{"compound": "CdHg5O6", "space_group": "P-1, No. 2", "method": "r²SCAN+D3(BJ)", "atomic volume [Å^3/atom]": 15.5}
{"compound": "SrLaCuSe3", "space_group": "P21/m", "method": "PET-OMAD-S (machine-learned potential)", "atomic volume [Å^3/atom]": 26.7}